First-principles data

- Ba1 Ni1 Rh1 Sr1 in R3m, no. 160: r2SCAN+rVV10 electronic DOS at the Fermi energy 0.59 per eV per atom
- Sc3Bi2As in Fddd: r2SCAN+rVV10 electronic DOS at the Fermi energy 0.16 per eV per atom